DFT results

Calculations on a neutral B atom on Al's site in H-covered AlN(0001) surface (θ_H = 0.75 ML, cell area 1.00 nm²) with r2SCAN+rVV10 yield a Bader charge of the B atom (in the top atomic layer (a covered site)) of 2.08 e, a Bader charge of the B atom (in the top atomic layer (a threefold site)) of 2.26 e, a Bader charge of the B atom (in the third atomic layer) of 2.19 e and a Bader charge of the B atom (in the fifth atomic layer) of 2.18 e.